DFT results

* the aqueous cleavage of the Si-N bond of Si(OH)3-NHSiH3 (a cluster model of silicon nitride) by water (helped by NH4⁺), 3 further explicit waters, etchant at 1 mol/L, associative path: ωB97M-V/C-PCM//B3LYP-D4 (remark: this method missed its lab check) Gibbs energy ΔG of the post-reactive complex relative to the reactants at infinite separation (25 °C) -9.2 kJ/mol
* amorphous gallium zinc oxide with an atomic Ga:Zn ratio of 2:1, Ga atom (neighbours O at 1.84, 1.88, 1.90 and 1.92 Å; nearest metal Ga at 3.02 Å; 6.54 Å from the defect) at an O vacancy (charge +1; the missing O was bonded to 3 Ga; nearest metals Ga at 1.5 Å, Ga at 2.2 Å, Ga at 2.6 Å, Zn at 3.3 Å and Ga at 3.3 Å): HSE06 on r²SCAN geometries (remark: a learned potential made the glass; this form is never the stable one in HSE06) site-projected s spin magnetisation (PAW sphere) 0.008 electrons, α minus β p-electron population in the atom's PAW sphere 0.007 electrons, local d spin magnetization in the PAW sphere 0.001 electrons
* iridium (space group Fm-3m, no. 225), N in an interstitial position (N_i): DFT (r2SCAN) defect relaxation volume (216-site supercell) 11.1 Å^3, distance from the point-defect atom to the closest iridium atom 1.90 Å, Bader charge on the N point-defect atom -0.93 e
* RuBr⁻ formation by electron attachment to gas-phase RuOBr with loss of a neutral oxygen atom: ωB97M-V//ωB97X-D3(BJ) (remark: not checked against measurements; a ground state's spin is unsure) thermodynamic threshold energy at 0 K 3.04 eV
* molybdenum, substitutional Sn (Sn_Mo): RPBE (remark: the same calculation in PBEsol missed its lab check) trace of the relaxation volume tensor 4.3 Å^3, dE_f/dε for biaxial strain in the (110) plane, tension positive -75 meV/%, slope of defect formation energy vs. axial tensile strain, uniaxial stress in the [100] direction -33 meV/%
* Ta(110) + 3.3 Cl nm⁻² (terrace), etch step *TaCl3 + *Cl → TaCl4(g) (the Ta is an adatom, and takes Cl from the terrace), periodic surface cell, 1.23 nm² in area: r²SCAN+rVV10 (remark: a structure isn't fully relaxed; its electronic state is in doubt) zero-point energy correction to the barrier height -0.01 eV
* amorphous Al2O3 on amorphous In3GaZn2O8, O atom (bonded to 2 Al at 1.79 to 1.80 Å, 1 Zn at 2.02 Å and 1 In at 2.41 Å; 3.2 Å from the defect's centre; 0.7 Å into the amorphous In3GaZn2O8 from the interface) at an O vacancy with added NH (charge +3; spin moment 1 μB; 1.0 Å into the amorphous In3GaZn2O8 from the interface) in a stack: PBEsol ΔSCF on HSE06 geometries (remark: atoms' shifts narrowly missed their lab check; one small model of the interface; includes a wider rearrangement of the stack; atoms move off their sites) O 1s binding energy shift due to initial-state effects, relative to the line averaged over the interior of the amorphous In3GaZn2O8 before the defect is introduced 0.98 eV, final-state term in ΔEB(O 1s), taking the interior mean of the defect-free amorphous In3GaZn2O8 as zero 0.75 eV
* non-crystalline SiO2 with 4.1 surface OH groups per square nanometer, reaction [C2H3O2]* + HfCp2Me2 → Me* + [C2H3O2]Hf(C5H5)2Me (HfCp2Me2 = bis(cyclopentadienyl)dimethylhafnium) at a full inhibitor layer of acetic acid (bound by AcOH + OH* → C2H3O2* + H2O; 3.4 per nm²), at a gas pressure of 10 Pa, in a 1.45 nm² simulation cell: transition-state theory on optB88-vdW//r²SCAN+rVV10 (remark: not checked against measurements; one patch of a glass that a learned potential made; the separated products may be too high; the slab has a lower form; with estimated vibrations) kB T² d ln k_des/dT for the gaseous product at 250 °C 0.96 eV, log10 of the desorption rate constant of the gaseous product in s⁻¹ at 250 °C 9.7